DFT results

orthorhombic ordered Sn0.5Ge0.5N (space group Ima2, no. 46) by HISS → calculated largest energy gap near the Fermi level 1.613 eV, calculated energy gap between occupied and unoccupied states 1.613 eV